Crystal & Space group & Case & Theory & Remark & Result \\
\hline
GB diffusion of Sb in the Σ5 (210)[001] symmetric tilt GB of fcc Ir & - & - & RPBE & the same calculation in r2SCAN missed its lab check & migration barrier of the pair of substitutional Sb and a vacancy on Ir sites (along [001]) 2.17 eV; migration barrier of the pair of substitutional Sb and a vacancy on Ir sites (along [1-20]) 2.47 eV; migration barrier of the Sb interstitial or interstitialcy (along [001]) 1.20 eV; migration barrier of the Sb interstitial or interstitialcy (along [1-20]) 1.94 eV \\
amorphous In-Zn oxide (In:Zn = 1:5) & - & O atom (bonded to 1 In and 3 Zn at 1.94 to 2.23 Å), defect-free, quenched sample 3 & LAK on r2SCAN geometries & such values missed their lab check; a learned potential made the glass & quadrupole coupling C_Q of ¹⁷O -2.33 MHz \\
bare GaN(10$\bar{1}$0) surface & - & surface Ga atom (bonded to 3 N, and to C of the adsorbate; 0.1 Å above the adsorbate-free surface's top heavy atom; one of 2 alike) beside intact adsorbed hexafluorobutadiene, adsorption density 1.01 nm⁻² & r2SCAN+rVV10 & - & shortest bond length Ga-N 1.92 Å; longest bond length Ga-N 2.08 Å; bond length Ga-C (to the adsorbate) 2.07 Å \\
alpha-quartz silicon(IV) oxide & - & oxygen divacancy, total magnetic moment 1 μB for q = +1 and 0 μB for q = 0, metastable configuration at q = 0 & HISS & one charge is never the lowest (negative U); such values missed their lab check & relaxation energy (charge +1, from the geometry of charge 0) 1.35 eV; Huang Rhys factor (charge +1, from the geometry of charge 0) 30; effective phonon energy (charge +1, along the +1/0 configuration coordinate) 38 meV; relaxation energy (charge 0, from the geometry of charge +1) 1.37 eV; Huang Rhys factor (charge 0, from the geometry of charge +1) 27; effective phonon energy (charge 0, along the +1/0 configuration coordinate) 43 meV \\
t-HfO$_{2}$ (112) slab in vacuum (P42/nmc, 8 cation layers) & - & 3.6 × 3.6 × 5.2 Å cell setting, +3% equibiaxial strain, adsorbate-free & r2SCAN+rVV10 & the same calculation in HSE06 missed its lab check; it may have no barrier to the lower form; only metastable; the k-mesh can miss a band edge & ionisation energy (from the bulk band edge, mean of both faces) 6.29 eV \\
gas-phase ion-pair formation e⁻ + TiCl(NMe2)2 → TiCl(NMe2)⁻ + NMe2⁺ (rearranged) + e⁻ & - & - & r2SCAN-D4//ωB97X-D3(BJ) & not checked against measurements; a ground state's spin is unsure & thermochemical threshold energy at 0 K 8.89 eV \\
4H-carborundum & - & Nb incorporated on the Si sublattice, 4H polytype, charge 0, spin 1/2, on the quasi-cubic site of Si, about C1 symmetry, nucleus: Si with 4 C at 1.86 to 1.91 Å, 3.03 Å from the atom with the most spin & DD-PBE0 on HSE06 geometries & not fully relaxed & net spin on the atom (in its Voronoi cell) 0.016 electrons \\
carbon & Fd$\bar{3}$m, no. 227 & O interstitial at the Lomer dislocation, Burgers vector 1/2⟨110⟩, line along ⟨110⟩, glide plane (001), core structure: 5/7 ring, one defect per 10.1 Å of line & r²SCAN & this method missed its lab check in Si; the crystal between the cell's cores is strongly sheared & binding energy to the dislocation (positive if they attract, Fermi level 0.05 eV above the valence band) 7.87 eV; binding energy to the dislocation (positive if they attract, Fermi level 3.5 eV above the valence band) 7.87 eV \\
complexation equilibrium [Co(C$_{2}$H$_{4}$NO$_{2}$)(H$_{2}$O)$_{4}$]²⁺ + C$_{2}$H$_{4}$NO$_{2}$⁻ ⇌ [Co(C$_{2}$H$_{4}$NO$_{2}$)$_{2}$(H$_{2}$O)$_{2}$]⁺ + 2 H$_{2}$O in water & - & ligand, in any protonation state: glycinate & PBE0-D3(BJ)/SMD//B3LYP-D4 with no outer waters & the same calculation in ωB97M-V/SMD missed its lab check; the method's mean absolute error on like measurements is 10.0 log units & log10 of the binding constant at 25 °C 25.1 \\
fluorine incorporated in place of oxygen in an amorphous In-Ga-O network (In-to-Ga ratio of 3 to 1) & - & on a host O site, original nearest neighbours Ga (1.81 Å), Ga (1.99 Å) and In (2.10 Å) & HISS & a learned potential made the glass; not checked against measurements; one site in one model & Fermi level, counted upwards from the conduction band minimum, at which the ion takes two electrons and parts into a neutral O vacancy and a distant ion (charge +1) 0.44 eV \\
elemental silicon & - & Sb at a substitutional site adjacent to As at a substitutional site, spin magnetic moments of 1 and 0 μB in charge states +1 and 0, respectively & HSE & it has rearranged away from the named sites; the pair isn't bound at some charges; from an extrapolated curve; such values missed their lab check & relaxation energy (charge 0, from the geometry of charge +1) 0.31 eV \\
tungsten monocarbide & P$\bar{6}$m2, no. 187 & WC prototype, isotropic in-plane tensile strain in (11$\bar{2}$0), out-of-plane dimension relaxed & r²SCAN & - & strain normal to the plane (at 0.8% biaxial strain) -0.4 %; strain normal to the plane (at 2% biaxial strain) -1.0 %; strain normal to the plane (at 4% biaxial strain) -1.8 %; strain normal to the plane (at 6% biaxial strain) -2.5 %; strain normal to the plane (at 8% biaxial strain) -3.1 %; strain normal to the plane (at 10% biaxial strain) -3.6 % \\
moly disilicide & I4/mmm, no. 139 & (001) cleavage through a layer of substitutional Zr on Mo sites, C11b structure, Zr sheet of 2.44 nm⁻² or 1 per 4 primitive surface cells, uncharged cell, fracture plane between atomic layers spaced 1.33 Å, Si outermost on each face, relaxed cleaved surface carrying the Zr & r²SCAN & - & Bader charge of Zr 1.40 e; shortest Zr-Si distance 2.626 Å; height of Zr above the outermost host atom -0.81 Å \\
aqueous cleavage of the Si-N bond of Si(SiH3)3-NHSiH3 (a cluster model of silicon-rich nitride) by water (helped by H3PO4) & - & microsolvated by 3 additional H2O, c(etchant) = 1 mol/L, direct path without an adduct & r2SCAN-D4/SMD//B3LYP-D4 & this method missed its lab check; ωB97M-V's Si-N barriers are far below those from measured etch rates & Gibbs energy barrier at 25 °C (largest rise from the reactants or any minimum reached first) 43.7 kJ/mol; log10 of the Eyring rate per bond in s⁻¹ (25 °C, 1 mol/L of etchant) 5.1 \\
the transition state of the gas-phase oxygen transfer Pt(acac)2 + N2O → PtO(acac)2 + N2 & - & singlet path; acac: acetylacetonate & ωB97X-D3(BJ) & - & magnitude of the imaginary frequency 678 cm-1; total Hirshfeld charge on the first reactant's atoms 0.25 e \\
the reaction CO* → C* + O* on Al/Co-terminated CoAl(110) & - & - & harmonic transition-state theory on rev-vdW-DF2 & this method missed its lab check on barriers & log10 of the backward rate constant in s⁻¹ (300 °C, per site at unit coverages) -1.4 \\